With r2SCAN, we obtain for orthorhombic RhCu3Al6 (Pnnm) an average Bader charge of Rh of -4.09 e, an average Bader charge of Cu of -1.32 e and an average Bader charge of Al of 1.34 e.

Calculations on monoclinic K2NdErSe4 (P2/m) with r2SCAN+rVV10 (remark: 4f levels left out) yield a convex hull distance ΔE_hull of 7 meV per atom and a density of 5.02 g/cm3.

With r2SCAN, we obtain for Ti2ZnB2 (Cmmm) a number of electrons in occupied 3d states per Ti atom of 3.0, an occupied Ti 3d band center relative to the Fermi level of -2.05 eV, a number of electrons in occupied 3d states per Zn atom of 9.9, an occupied Zn 3d band center relative to the Fermi level of -7.33 eV, a number of electrons in occupied 2p states per B atom of 2.7 and an occupied B 2p band center relative to the Fermi level of -4.09 eV.

With r2SCAN, we obtain for Pd3AuB (Pm-3m) an unscreened plasma energy of the conduction electrons of 2.77 eV, a ħω of the lowest plasmon of 22.97 eV, a localized surface plasmon resonance quality factor −ε1/ε2 at 633 nm of 0.30, an opaque-surface solar absorptance α_sol of 38 %, a VLT (10 nm film) of 23 % and an interband ε2 averaged over 800–2500 nm of 50.

Calculations on orthorhombic RbLi2TaSe4 (Ama2) with r2SCAN+rVV10 yield an electron DOS effective mass of 3.0 mₑ, an electron effective density of states (Nc) at 300 K of 1.3e+20 cm⁻³, an energy distance from the lowest conduction band to the next of 0.00 eV, a mh of 1.2 mₑ, a hole DOS effective mass of 1.2 mₑ and a hole effective density of states (Nv) at 300 K of 3.3e+19 cm⁻³.

With r2SCAN, we obtain for tetragonal Sc4Co3Pd (P4/mmm) a magnetization of 0.12 T and a spin polarization of the density of states at the Fermi level of 46 %.

With r2SCAN+rVV10, we obtain for C18H17BrO4 (P-1) an electric field gradient Vzz at Br of 72.9 ×10²¹ V/m², a (Vxx − Vyy)/Vzz at the Br site of 0.12, a modulus of the bromine nuclear quadrupole coupling e²Qq/h of 544 MHz and a highest NQR transition frequency for Br of 273 MHz.

With r2SCAN, we obtain for tetragonal Li4TcH5 (I4/m) an effective mass of holes in the a–b plane of 3.4 mₑ and a hole effective mass along [001] of 0.89 mₑ.